MgZnF₄ (Cmmm), (100) surface, 6.5 Å thick film
functional: LDA
surface energy per unit area: 0.7 J m⁻²

Cs₂S₃ (Cmc2₁), (100) surface, 3.9 Å thick film
functional: vdW-DF-C09
remark: doubtful: it includes the strain energy of another functional's geometry
surface energy per unit area: 0.4 J m⁻²

Ta2NbN3 (P-62m), (10-10) surface, 4.5 Å film
functional: optB88-vdW
remark: doubtful: it includes the strain energy of another functional's geometry
surface energy per unit area: 3.7 J m⁻²

C54 TiSi₂ (Fddd), (001) surface, 8.6 Å thick film
functional: PET-MAD-S 1.6 (machine-learned potential)
surface energy per unit area: 1.9 J m⁻²

FeCu3 (P4/mmm), (110) surface, 3.6 Å film
functional: GGA-PBE
surface energy per unit area: 1.6 J m⁻²

Ba₂TiO₄ (I4/mmm), (001) surface, 13.5 Å thick film
functional: PET-OMat-S (machine-learned potential)
surface energy per unit area: 0.3 J m⁻²

InGaN2 (Pmc21), (010) surface, 17.5 Å film
functional: PW91
remark: doubtful: it includes the strain energy of another functional's geometry
surface energy per unit area: 1.5 J m⁻²

C14 HfOs₂, (10-10) surface, 4.5 Å thick film
functional: GGA-PBE
surface energy per unit area: 2.7 J m⁻²

HgZnTe₂ (R3m), (11-20) surface, 6.7 Å thick film
functional: GGA-PBEsol
surface energy per unit area: 0.2 J m⁻²

pyrite-type SiP₂ (Pa-3), (001) surface, 11.4 Å thick film
functional: GGA-PBEsol
surface energy per unit area: 0.7 J m⁻²

B31 NiSi, (001) surface, 5.6 Å thick film
functional: SevenNet-0 (machine-learned potential)
surface energy per unit area: 1.4 J m⁻²

GaAlP₂ (P-4m2), (100) surface, 13.4 Å thick film
functional: LDA
surface energy per unit area: 1.0 J m⁻²

rock-salt ZrN (Fm-3m), (001) surface, 4.6 Å thick film
functional: rev-vdW-DF2
remark: doubtful: it includes the strain energy of another functional's geometry
surface energy per unit area: 1.7 J m⁻²

Sc₂YN₃ (P-3m1), (10-10) surface, 8.5 Å thick film
functional: GGA-PBEsol
surface energy per unit area: 3.1 J m⁻²

W₂CoB₂ (Immm), (100) surface, 6.3 Å thick film
functional: GGA-PBEsol
surface energy per unit area: 4.2 J m⁻²

wurtzite ZnS, (10-10) surface, 13.3 Å thick film
functional: LAK
remark: doubtful: it includes the strain energy of another functional's geometry
surface energy per unit area: 0.5 J m⁻²

GeSiO₄ (Cmmm), (010) surface, 9.2 Å thick film
functional: GGA-PBEsol
surface energy per unit area: 1.2 J m⁻²

zinc-blende FeN, (110) surface, 7.5 Å thick film
functional: r²SCAN
remark: doubtful: it includes the strain energy of another functional's geometry
surface energy per unit area: 1.8 J m⁻²

LuS (P6₃/mmc), (10-10) surface, 18.8 Å thick film
functional: GGA-PBEsol
surface energy per unit area: 1.1 J m⁻²

ZrTiO₄ (Pmn2₁), (100) surface, 7.8 Å thick film
functional: r²SCAN
remark: doubtful: it includes the strain energy of another functional's geometry
surface energy per unit area: 0.5 J m⁻²

CdHgAsI (R3m), (11-20) surface, 4.6 Å thick film
functional: GGA-PBE
surface energy per unit area: 0.1 J m⁻²

Zr₂NbMoC₄ (C2/m), (010) surface, 6.4 Å thick film
functional: r²SCAN
remark: doubtful: it includes the strain energy of another functional's geometry
surface energy per unit area: 3.0 J m⁻²

GePbCSn (P3m1), (11-20) surface, 8.1 Å thick film
functional: LDA
remark: doubtful: it includes the strain energy of another functional's geometry
surface energy per unit area: 0.6 J m⁻²

GaAlN₂ (R3m), (11-20) surface, 9.4 Å thick film
functional: WC
remark: doubtful: it includes the strain energy of another functional's geometry
surface energy per unit area: 2.2 J m⁻²

SnGe2SeTe2 (P3m1), (11-20) surface, 6.3 Å film
functional: PET-MAD-S 1.6 (machine-learned potential)
surface energy per unit area: 0.4 J m⁻²

TiSnO₄ (I-4m2), (100) surface, 5.7 Å thick film
functional: rigid-ion Morse (force field)
surface energy per unit area: 1.6 J m⁻²

AgCuS (Cmcm), (100) surface, 7.8 Å film
functional: vdW-DF-C09
remark: doubtful: it includes the strain energy of another functional's geometry
surface energy per unit area: 0.6 J m⁻²

LiAlPI (R3m), (11-20) surface, 6.3 Å film
functional: MACE-MPA-0 (machine-learned potential)
remark: doubtful: the cells may differ in a second way, such as a distortion that only some of them made, so their differences needn't come from the stated change
surface energy per unit area: -0.2 J m⁻²

beta-Ag2Te (P21/c), (010) surface, 8.8 Å film
functional: r2SCAN+D4
remark: doubtful: it includes the strain energy of another functional's geometry
surface energy per unit area: 0.4 J m⁻²

NbW₂CN₂ (P-6m2), (11-20) surface, 4.3 Å thick film
functional: LDA
surface energy per unit area: 3.6 J m⁻²

MoMn (Cmmm), (010) surface, 8.5 Å thick film
functional: WC
remark: doubtful: it includes the strain energy of another functional's geometry
surface energy per unit area: 3.0 J m⁻²

MgCdTe2 (I-42d), (110) surface, 4.6 Å film
functional: optB88-vdW
remark: doubtful: it includes the strain energy of another functional's geometry
surface energy per unit area: 0.4 J m⁻²